Relaxed structures from a DFT study of Sb on In's site in InP (F-43m)

They can include metastable forms and reference structures, such as a clean host or a free molecule. Learned potentials proposed many of the starting structures, and made any amorphous part.

A periodic cell (In127P128Sb, charge +2), relaxed in HSE06:
256
Lattice="-11.8044 11.8044 11.8044 11.8044 -11.8044 11.8044 11.8044 11.8044 -11.8044" pbc="T T T"
In 11.799 8.858 -8.854
P 7.378 7.376 -7.377
P 13.277 7.38 -7.382
P 10.322 10.336 -7.377
In 5.906 5.903 -5.898
In 8.848 8.855 -5.907
P 7.384 4.426 -4.42
P 4.427 7.376 -4.426
P 10.325 7.376 -4.432
P 7.374 10.332 -4.43
P 7.363 16.228 -4.441
In 2.951 5.902 -2.951
In 14.755 5.902 -2.983
In 5.897 8.855 -2.956
In 11.788 8.869 -2.973
In 8.846 11.811 -2.958
In 5.904 2.956 -2.947
In 8.856 5.907 -2.948
In 5.897 14.76 -2.943
In 2.951 17.707 -2.92
P 7.38 1.479 -1.473
P 13.276 1.49 -1.461
P 4.424 4.426 -1.476
P 10.343 4.423 -1.461
P 16.232 4.426 -1.5
P 1.477 7.379 -1.476
P 7.373 7.376 -1.479
P 13.278 7.379 -1.5
P 4.427 10.336 -1.482
P 10.324 10.333 -1.48
P 1.476 13.277 -1.471
P 7.374 13.283 -1.479
P 4.427 16.23 -1.465
P 1.474 19.184 -1.465
In 5.903 0.005 0.004
In 2.951 2.947 -0.005
In 14.815 2.923 -0.029
In 8.845 2.956 0.005
In 17.734 5.842 -0.029
In 0.009 5.899 -0.003
In 5.892 5.905 -0.003
In 11.776 5.963 -0.029
In 2.95 8.858 -0.005
In 8.831 8.869 -0.016
In 14.695 8.882 -0.029
In -0.002 11.8 0.004
In 5.897 11.809 -0.002
In 2.948 14.753 0.01
In -0.003 17.704 0.01
P 1.474 -1.475 1.478
P 7.384 -1.469 1.474
P -1.472 1.473 1.477
P 4.424 1.475 1.475
P 10.343 1.49 1.472
P 16.232 1.451 1.474
P 1.479 4.424 1.473
P 7.367 4.425 1.474
P 13.299 4.447 1.496
P -1.466 7.379 1.474
P 4.422 7.38 1.473
P 10.304 7.379 1.474
P 16.21 7.357 1.495
P 1.477 10.329 1.475
P 7.373 10.332 1.477
P 4.427 13.279 1.478
P 1.473 16.229 1.479
P -1.477 19.183 1.478
In 20.654 0.003 2.946
In 0.009 2.949 2.948
In 17.734 2.923 2.891
In 5.892 8.856 2.948
In 11.775 8.882 2.891
In 8.856 11.801 2.946
In 5.906 -2.946 2.951
In 2.951 0 2.951
In 8.856 0.003 2.955
In 14.755 -0.032 2.951
In 5.892 2.949 2.954
In 11.775 2.923 3.011
In -2.92 5.902 2.951
In 2.951 5.902 2.951
In 8.821 5.902 2.951
Sb 14.755 5.902 2.951
In 0.009 8.856 2.954
In -2.955 11.801 2.955
In 2.951 11.804 2.951
In -0.005 14.751 2.951
In 5.906 14.751 2.951
In -2.952 17.707 2.951
In 2.951 17.707 2.951
P 7.378 -4.426 4.424
P 13.277 -4.43 4.429
P 4.427 -1.475 4.424
P 10.325 -1.48 4.425
P 16.232 -1.486 4.428
P 1.477 1.475 4.427
P 7.373 1.473 4.425
P 13.278 1.451 4.428
P 19.167 1.49 4.43
P -1.466 4.425 4.428
P 4.422 4.424 4.429
P 10.304 4.426 4.428
P 16.21 4.447 4.406
P -4.403 7.379 4.427
P 1.479 7.38 4.429
P 7.367 7.379 4.428
P 13.299 7.357 4.406
P -1.472 10.332 4.425
P 4.424 10.329 4.427
P 10.343 10.315 4.43
P -4.424 13.285 4.425
P 1.474 13.279 4.424
P 7.384 13.273 4.427
P -1.477 16.23 4.424
P 4.428 16.229 4.423
In 11.799 -5.902 5.906
In 8.848 -2.955 5.904
In 14.752 -2.961 5.904
In 2.948 -2.948 5.892
In -0.002 0.005 5.898
In 5.897 -0.005 5.904
In 11.788 -0.022 5.918
In 17.701 -0.008 5.897
In 2.95 2.947 5.906
In 8.831 2.936 5.918
In 14.695 2.923 5.93
In -2.944 2.956 5.897
In 11.775 5.842 5.93
In 0.009 5.905 5.904
In 5.892 5.899 5.904
In -5.874 5.963 5.93
In 8.845 8.849 5.897
In -2.93 8.869 5.917
In 2.951 8.858 5.906
In -5.887 11.826 5.917
In 0.004 11.809 5.904
In 5.904 11.8 5.898
In -2.947 14.76 5.904
In 2.953 14.753 5.892
In -0.003 17.71 5.892
P 13.279 -7.375 7.378
P 4.428 -4.425 7.367
P 10.322 -4.426 7.384
P 1.476 -1.472 7.373
P 7.374 -1.478 7.381
P 13.281 -1.48 7.38
P -1.479 1.479 7.375
P 4.427 1.469 7.384
P 10.324 1.471 7.382
P 16.234 1.49 7.363
P 1.477 4.426 7.378
P 7.373 4.428 7.38
P 13.278 4.425 7.402
P -7.377 7.379 7.402
P -1.472 7.376 7.38
P 4.424 7.379 7.378
P 10.343 7.381 7.363
P -4.423 10.333 7.382
P 1.474 10.336 7.384
P 7.38 10.326 7.375
P 13.276 10.315 7.363
P -7.38 13.285 7.38
P -1.473 13.283 7.381
P 4.425 13.277 7.373
P 1.474 16.23 7.367
In 5.897 -2.956 8.845
In 14.751 0.003 8.85
In -0.002 2.956 8.848
In -2.955 5.907 8.85
In 8.856 5.898 8.85
In 5.904 8.849 8.848
In -8.849 11.801 8.85
In 8.859 11.798 8.847
In 5.917 14.74 8.831
In 0.004 14.76 8.845
In 8.85 -5.906 8.856
In 11.802 -2.955 8.858
In 2.946 -0.003 8.856
In 8.846 -0.006 8.859
In 5.897 2.949 8.858
In 11.788 2.936 8.875
In 2.951 5.902 8.853
In 11.809 8.849 8.861
In -5.887 8.869 8.875
In 0.004 8.855 8.858
In -2.945 11.811 8.859
In 2.955 11.808 8.856
P 10.333 -7.376 10.326
P 7.363 -4.423 10.343
P 4.429 -1.49 10.343
P 10.325 -1.478 10.332
P 1.476 1.48 10.326
P 7.374 1.472 10.331
P -1.483 4.426 10.322
P 4.427 4.429 10.328
P 10.325 4.428 10.333
P -4.424 7.376 10.333
P 1.474 7.376 10.328
P 7.384 7.379 10.322
P -7.38 10.332 10.333
P -1.473 10.332 10.331
P 4.425 10.324 10.326
P 10.331 10.326 10.325
P 7.381 13.276 10.324
In 8.875 -8.869 11.788
In 8.861 -2.956 11.809
In -0.016 0.022 11.788
In 5.897 0.008 11.809
In 8.848 2.949 11.808
In -2.956 2.956 11.802
In 2.948 2.961 11.802
In -5.9 5.905 11.814
In -0.005 5.903 11.8
In 5.906 5.902 11.8
In 2.953 8.844 11.802
In 8.857 8.849 11.802
In -8.851 8.856 11.814
In -2.947 8.855 11.808
In -11.8 11.8 11.802
In 0.004 11.796 11.809
In 5.917 11.783 11.789
P 7.402 -7.379 13.279
P 1.474 -1.451 13.278
P 7.363 -1.49 13.276
P -1.479 1.48 13.281
P 4.428 1.486 13.278
P 10.322 1.469 13.279
P -4.427 4.426 13.282
P 1.473 4.431 13.277
P 7.378 4.429 13.279
P -7.376 7.38 13.283
P -1.477 7.376 13.279
P 4.428 7.374 13.277
P 1.474 10.319 13.278
P 7.38 10.324 13.281
In 5.93 -2.923 14.815
In 2.951 0.032 14.755
In -0.003 2.961 14.752
In 5.904 2.961 14.758
In -2.952 5.902 14.755
In 2.951 5.902 14.755
In -0.003 8.844 14.758
In 5.904 8.844 14.752
P 4.427 -1.451 16.232
P 1.474 1.486 16.232
P -1.477 4.429 16.231
P 4.428 4.431 16.233
In 3.011 -2.923 17.734
In 0.004 0.008 17.701
In -2.947 2.949 17.702
In 2.953 2.961 17.709
In -5.9 5.899 17.696
P -1.473 1.472 19.179
P -4.424 4.428 19.177
In 0.004 2.949 20.653
P 1.474 1.469 22.126

A periodic cell (In127P128Sb, charge +1, net moment 1 μB), relaxed in HSE06:
256
Lattice="-11.8044 11.8044 11.8044 11.8044 -11.8044 11.8044 11.8044 11.8044 -11.8044" pbc="T T T"
In 11.804 8.853 -8.854
In 8.858 11.799 -8.856
P 7.377 7.377 -7.378
P 13.279 7.378 -7.379
P 10.33 10.328 -7.377
P 7.381 13.276 -7.373
In 5.901 5.903 -5.903
In 8.851 8.853 -5.905
In 5.901 11.798 -5.903
P 4.426 7.377 -4.427
P 10.327 7.377 -4.429
P 7.377 10.328 -4.427
P 4.431 13.276 -4.423
In 2.95 5.902 -2.951
In 8.847 5.905 -2.957
In 14.755 5.902 -2.968
In 5.899 8.853 -2.953
In 11.796 8.861 -2.963
In 8.85 11.807 -2.954
In 5.902 2.954 -2.95
In 2.948 11.799 -2.946
In 5.901 14.756 -2.945
In 2.951 17.707 -2.935
P 1.474 1.477 -1.474
P 7.376 1.476 -1.476
P 4.425 4.427 -1.476
P 10.324 4.422 -1.48
P 16.231 4.426 -1.488
P 1.476 7.378 -1.476
P 7.375 7.377 -1.477
P 13.278 7.379 -1.488
P 4.427 10.328 -1.475
P 10.327 10.33 -1.477
P 1.476 13.278 -1.473
P 7.377 13.28 -1.475
P 4.427 16.23 -1.471
P 1.474 19.183 -1.471
In 0.002 -0.002 0
In 5.902 0.002 0.002
In 14.784 2.922 -0.03
In 2.951 2.952 0
In 8.846 2.952 0
In 0.004 5.901 -0.002
In 5.897 5.904 -0.002
In 11.774 5.931 -0.03
In 2.95 8.853 0
In 8.841 8.861 -0.008
In -0.001 11.803 0.002
In 5.899 11.806 0
In 2.949 14.754 0.004
In -0.002 17.705 0.004
P 13.243 4.39 1.438
P 1.475 -1.475 1.476
P 7.376 -1.477 1.474
P 19.183 -1.478 1.476
P -1.474 1.474 1.476
P 4.425 1.476 1.475
P 10.324 1.472 1.471
P 16.231 1.463 1.474
P 1.476 4.427 1.475
P 7.372 4.426 1.474
P -1.471 7.379 1.474
P 4.425 7.378 1.475
P 10.316 7.379 1.474
P 1.476 10.329 1.475
P 7.375 10.331 1.476
P -1.475 13.281 1.474
P 4.426 13.28 1.476
P 1.475 16.231 1.476
P -1.476 19.182 1.476
In 0.004 2.95 2.949
In 17.735 2.922 2.922
In 5.897 8.855 2.949
In 11.774 8.883 2.922
In 8.847 11.81 2.949
In 5.901 -2.951 2.951
In 2.951 0 2.951
In 8.847 -0.005 2.953
In 14.755 -0.016 2.951
In 5.897 2.95 2.952
In 11.775 2.922 2.98
In -2.935 5.902 2.951
In 2.951 5.902 2.951
In 8.836 5.902 2.951
Sb 14.754 5.902 2.951
In 0.004 8.855 2.952
In -2.947 11.81 2.953
In 2.951 11.805 2.951
In 0 14.756 2.951
In 5.901 14.756 2.95
In -2.952 17.707 2.951
In 2.95 17.707 2.951
P 7.377 -4.426 4.425
P 13.279 -4.427 4.426
P 4.426 -1.475 4.425
P 10.327 -1.478 4.425
P 16.231 -1.48 4.427
P 1.476 1.476 4.426
P 7.375 1.474 4.425
P 13.279 1.463 4.427
P -1.471 4.426 4.427
P 4.425 4.427 4.426
P 10.316 4.426 4.427
P -4.415 7.379 4.427
P 1.476 7.378 4.426
P 7.372 7.379 4.427
P -1.474 10.331 4.425
P 4.425 10.329 4.426
P 10.324 10.333 4.431
P -4.426 13.283 4.425
P 1.475 13.28 4.425
P 7.376 13.281 4.427
P -1.476 16.231 4.425
P 4.426 16.231 4.425
P 16.267 4.391 4.463
P 13.243 7.415 4.463
In 11.804 -5.903 5.901
In 8.851 -2.953 5.902
In 14.753 -2.955 5.903
In 2.949 -2.95 5.897
In -0.001 0.002 5.899
In 5.899 -0.001 5.902
In 11.796 -0.011 5.91
In 8.841 2.943 5.91
In 14.726 2.922 5.931
In -2.945 2.952 5.901
In 2.95 2.952 5.901
In -5.873 5.932 5.931
In 0.004 5.904 5.903
In 5.897 5.901 5.903
In 11.775 5.873 5.931
In -2.94 8.862 5.91
In 2.951 8.853 5.901
In 8.846 8.853 5.901
In -5.895 11.816 5.91
In 0.002 11.806 5.902
In 5.902 11.803 5.899
In -2.95 14.758 5.902
In 2.952 14.754 5.897
In -0.002 17.708 5.897
P 7.379 -7.377 7.375
P 13.279 -7.376 7.378
P 4.427 -4.425 7.373
P 10.329 -4.426 7.376
P 1.476 -1.474 7.375
P 7.377 -1.475 7.377
P 13.28 -1.478 7.379
P -1.476 1.476 7.377
P 4.427 1.477 7.376
P 10.327 1.474 7.379
P -4.423 4.422 7.382
P 1.476 4.427 7.378
P 7.375 4.428 7.379
P 13.279 4.426 7.39
P -7.378 7.379 7.39
P -1.474 7.377 7.379
P 4.425 7.378 7.378
P 10.324 7.382 7.381
P -4.426 10.33 7.379
P 1.474 10.328 7.376
P 7.376 10.329 7.377
P -7.379 13.283 7.379
P -1.476 13.28 7.377
P 4.425 13.278 7.375
P -4.429 16.23 7.376
P 1.474 16.23 7.373
In 8.858 -5.904 8.848
In 5.901 -2.952 8.846
In 2.948 0.005 8.848
In 2.953 11.799 8.848
In 5.91 14.748 8.841
In 0 14.756 8.846
In 11.806 -8.853 8.851
In 11.804 -2.953 8.855
In 8.85 -0.002 8.856
In 11.796 2.943 8.865
In -0.001 2.954 8.851
In 5.899 2.951 8.855
In -2.946 5.905 8.858
In 2.951 5.902 8.853
In 8.847 5.9 8.858
In -5.895 8.861 8.865
In 0.002 8.853 8.855
In 5.902 8.851 8.851
In 11.804 8.853 8.86
In -8.852 11.81 8.858
In -2.949 11.807 8.856
In 8.855 11.802 8.85
P 10.331 -7.377 10.327
P 7.381 -4.422 10.325
P 4.43 -1.472 10.325
P 10.329 -1.475 10.329
P 1.476 1.478 10.327
P 7.377 1.476 10.329
P -1.475 4.426 10.33
P 4.426 4.428 10.328
P 10.327 4.428 10.331
P -4.426 7.377 10.331
P 1.475 7.377 10.328
P 7.376 7.379 10.33
P -7.379 10.331 10.331
P -1.476 10.328 10.329
P 4.425 10.326 10.327
P 10.328 10.329 10.329
P 1.47 13.276 10.324
P 7.379 13.279 10.327
In 8.864 -8.861 11.796
In 5.931 -5.932 11.775
In 8.859 -2.952 11.805
In 2.921 -2.922 11.775
In -0.009 0.012 11.796
In 5.901 0.007 11.805
In -2.953 2.954 11.804
In 2.949 2.956 11.803
In 8.851 2.951 11.807
In -5.902 5.904 11.809
In 0 5.903 11.805
In 5.901 5.902 11.805
In 2.952 8.849 11.803
In -8.853 8.855 11.809
In -2.95 8.853 11.807
In 8.854 8.851 11.804
In 0 11.798 11.805
In 5.91 11.793 11.796
P 4.462 -4.391 13.244
P 7.39 -7.378 13.279
P 1.474 -1.463 13.279
P 7.381 -1.472 13.275
P -1.478 1.478 13.281
P 4.427 1.481 13.279
P -4.427 4.427 13.281
P 1.475 4.428 13.28
P 7.377 4.428 13.28
P -7.378 7.378 13.281
P -1.476 7.377 13.28
P 4.426 7.377 13.28
P 1.474 10.324 13.279
In 5.931 -2.922 14.785
In 2.95 0.017 14.755
In -0.002 2.956 14.754
In 5.903 2.956 14.756
In -2.952 5.902 14.755
In 2.95 5.902 14.755
In -0.002 8.849 14.757
In 5.903 8.849 14.754
P 4.427 -1.463 16.232
P 1.474 1.481 16.232
P -1.476 4.428 16.231
P 4.426 4.428 16.231
In 2.98 -2.921 17.736
In 0 0.007 17.706
In -2.95 2.951 17.704
In 2.952 2.956 17.708
In -5.901 5.901 17.702
P 1.47 -1.471 19.186
P -1.476 1.476 19.182

A periodic cell (In127P128Sb), relaxed in HSE06:
256
Lattice="-11.8044 11.8044 11.8044 11.8044 -11.8044 11.8044 11.8044 11.8044 -11.8044" pbc="T T T"
In 11.803 8.823 -8.823
In 8.822 11.803 -8.823
P 7.378 7.378 -7.378
P 13.284 7.356 -7.356
P 10.328 10.328 -7.376
P 7.355 13.285 -7.356
In 5.902 5.903 -5.903
In 11.804 5.888 -5.888
In 8.852 8.852 -5.899
In 5.888 11.804 -5.888
P 7.381 4.428 -4.428
P 13.28 4.417 -4.417
P 4.428 7.381 -4.428
P 10.329 7.377 -4.426
P 7.376 10.329 -4.426
P 4.417 13.28 -4.417
In 5.906 2.953 -2.953
In 17.703 2.952 -2.952
In 2.953 5.906 -2.953
In 11.804 8.853 -2.951
In 8.852 11.804 -2.951
In 2.952 17.704 -2.952
In 11.803 2.945 -2.945
In 8.854 5.903 -2.95
In 14.754 5.901 -2.949
In 5.903 8.854 -2.95
In 2.945 11.803 -2.945
In 5.901 14.754 -2.949
P 1.557 1.557 -1.556
P 7.377 1.476 -1.476
P 13.281 1.472 -1.472
P 19.18 1.476 -1.476
P 4.448 4.448 -1.48
P 10.328 4.426 -1.474
P 16.23 4.427 -1.475
P 1.476 7.377 -1.476
P 7.387 7.387 -1.476
P 13.278 7.378 -1.475
P 4.426 10.328 -1.474
P 10.331 10.331 -1.477
P 1.472 13.281 -1.472
P 7.378 13.279 -1.475
P 4.427 16.23 -1.475
P 1.475 19.18 -1.476
Sb 0 0 0
In 5.904 0 0.001
In 11.804 0 0
In 17.704 0 0
In 2.981 2.981 0.002
In 8.852 2.951 0
In 14.756 2.951 0.001
In -0.001 5.904 0.001
In 5.916 5.916 0.001
In 11.804 5.902 0
In 2.951 8.852 0
In 8.859 8.859 0.001
In -0.001 11.804 0
In 5.902 11.804 0
In 2.951 14.756 0.001
In -0.001 17.704 0
P 7.377 -1.477 1.477
P 13.281 -1.473 1.473
P 19.18 -1.476 1.476
P 4.428 1.475 1.477
P 10.326 1.472 1.473
P 16.231 1.476 1.477
P 1.475 4.428 1.477
P 7.378 4.427 1.475
P 13.28 4.426 1.475
P -1.477 7.377 1.477
P 4.427 7.378 1.475
P 10.329 7.378 1.476
P 1.472 10.327 1.473
P 7.378 10.329 1.476
P -1.473 13.281 1.473
P 4.426 13.28 1.475
P 1.476 16.231 1.477
P -1.477 19.18 1.476
P 1.557 -1.557 1.557
P -1.557 1.557 1.557
In 11.803 -2.946 2.946
In 11.805 2.945 2.945
In 8.854 5.901 2.95
In 5.901 8.854 2.95
In -2.946 11.803 2.946
In 2.945 11.805 2.946
In 5.906 -2.954 2.954
In 17.703 -2.953 2.953
In 2.982 0.001 2.983
In 8.852 -0.001 2.952
In 14.756 0 2.952
In 0 2.982 2.983
In 5.904 2.952 2.953
In 17.702 2.954 2.954
In -2.955 5.906 2.954
In 2.952 5.904 2.953
In 14.753 5.903 2.951
In -0.001 8.852 2.952
In 11.804 8.852 2.952
In 8.852 11.804 2.952
In 0 14.756 2.952
In 5.903 14.754 2.951
In -2.953 17.704 2.953
In 2.953 17.702 2.954
P 7.381 -4.429 4.429
P 13.28 -4.418 4.418
P 4.448 -1.481 4.449
P 10.328 -1.475 4.427
P 16.23 -1.475 4.428
P 1.475 1.476 4.429
P 7.378 1.475 4.428
P 13.28 1.474 4.427
P -1.481 4.448 4.449
P 4.425 4.425 4.426
P 10.327 4.417 4.417
P 16.226 4.429 4.429
P -4.43 7.381 4.429
P 1.474 7.378 4.428
P 7.375 7.375 4.423
P 13.279 7.377 4.426
P -1.475 10.328 4.427
P 4.417 10.327 4.417
P 10.327 10.327 4.427
P -4.418 13.28 4.418
P 1.474 13.28 4.427
P 7.376 13.279 4.426
P -1.476 16.23 4.428
P 4.428 16.227 4.429
In 5.902 -5.903 5.903
In 11.804 -5.889 5.889
In 2.953 -2.954 5.907
In 8.854 -2.951 5.904
In 14.754 -2.95 5.902
In 0 0 5.905
In 5.916 0 5.917
In 11.804 0 5.903
In 8.854 2.949 5.902
In 14.753 2.95 5.904
In -2.955 2.954 5.907
In 2.952 2.952 5.905
In -5.904 5.903 5.903
In 0 5.916 5.917
In 5.901 5.901 5.902
In 11.804 5.887 5.888
In 8.85 8.85 5.898
In -2.951 8.854 5.904
In 2.949 8.854 5.902
In -5.889 11.804 5.889
In -0.001 11.804 5.903
In 5.887 11.804 5.888
In -2.95 14.754 5.902
In 2.95 14.754 5.904
P 7.378 -7.379 7.379
P 13.284 -7.357 7.357
P 4.428 -4.429 7.382
P 10.329 -4.426 7.377
P 1.476 -1.477 7.378
P 7.387 -1.477 7.388
P 13.279 -1.476 7.379
P -1.477 1.476 7.378
P 4.427 1.475 7.379
P 10.329 1.475 7.379
P -4.43 4.429 7.382
P 1.474 4.427 7.379
P 7.375 4.422 7.376
P 13.279 4.425 7.377
P -7.379 7.378 7.379
P -1.477 7.387 7.388
P 4.422 7.375 7.376
P 10.323 7.355 7.356
P -4.426 10.329 7.377
P 1.475 10.329 7.379
P 7.355 10.323 7.356
P -7.357 13.284 7.357
P -1.476 13.279 7.379
P 4.425 13.279 7.377
In 11.802 -8.823 8.823
In 11.804 8.822 8.822
In -8.823 11.802 8.823
In 8.822 11.805 8.823
In 8.852 -5.9 8.852
In 5.903 -2.951 8.855
In 11.804 -2.952 8.853
In 2.951 -0.001 8.853
In 8.859 0 8.86
In 5.901 2.949 8.854
In -0.001 2.951 8.853
In 11.804 2.951 8.853
In -2.951 5.903 8.855
In 2.949 5.901 8.854
In 8.85 5.898 8.851
In 5.897 8.85 8.851
In -5.9 8.852 8.853
In 0 8.859 8.86
In -2.952 11.804 8.853
In 2.951 11.804 8.853
P 10.247 10.247 10.248
P 10.328 -7.376 10.329
P 7.376 -4.426 10.33
P 4.426 -1.475 10.329
P 10.331 -1.478 10.332
P 1.472 1.472 10.327
P 7.378 1.475 10.33
P -1.475 4.426 10.329
P 4.417 4.417 10.328
P 10.327 4.427 10.328
P -4.426 7.377 10.33
P 1.475 7.378 10.33
P 7.355 7.355 10.324
P -7.376 10.328 10.329
P -1.478 10.331 10.332
P 4.427 10.327 10.328
In 8.822 -8.823 11.804
In 5.887 -5.888 11.804
In 8.852 -2.952 11.805
In 2.945 -2.946 11.804
In -0.001 0 11.805
In 5.902 0 11.805
In -2.946 2.945 11.804
In 2.945 2.945 11.806
In 8.852 2.951 11.805
In -5.888 5.887 11.804
In -0.001 5.902 11.805
In 5.887 5.887 11.805
In -8.823 8.822 11.804
In 8.822 8.822 11.806
In -2.952 8.853 11.805
In 2.951 8.852 11.805
P 7.355 -7.356 13.285
P 4.417 -4.417 13.281
P 1.472 -1.473 13.282
P 7.378 -1.476 13.279
P -1.473 1.472 13.282
P 4.426 1.474 13.28
P -4.418 4.417 13.281
P 1.474 4.426 13.28
P 7.376 4.425 13.28
P -7.356 7.355 13.285
P -1.476 7.378 13.279
P 4.425 7.377 13.28
In 5.901 -2.95 14.755
In 2.951 0 14.756
In 5.903 2.95 14.755
In 0 2.951 14.756
In -2.95 5.901 14.755
In 2.95 5.903 14.754
P 4.427 -1.475 16.231
P 1.476 1.476 16.232
P -1.476 4.427 16.231
P 4.428 4.428 16.228
In 2.952 -2.953 17.704
In -0.001 -0.001 17.704
In -2.953 2.952 17.704
In 2.953 2.953 17.703
P 1.475 -1.477 19.18
P -1.477 1.475 19.18
